| Crystal | Symmetry | lab value | Theory | Result |
|---|---|---|---|---|
| tetragonal BaCaGa | P4/nmm | - | HSEsol+SOC | density of electronic states g(E) within roughly 0.2 eV on either side of the Fermi level 0.544 states/eV per atom |
| monoclinic Ba4SnSiO8 | Pm | - | PBEsol | orientationally averaged electronic relative permittivity εr,∞ 3.575; long-wavelength index of refraction (isotropic average) 1.891 |
| chalcopyrite ZnSnAs2 | I-42d | formation enthalpy -58.6 kJ/mol | r²SCAN | E_f -0.27 eV per atom |
| orthorhombic Zr2Ni2Sn | Cmmm | - | PET-OMat-S (machine-learned potential) | softest optical mode frequency at q = 0 (negative if unstable) 93.91 cm⁻¹ |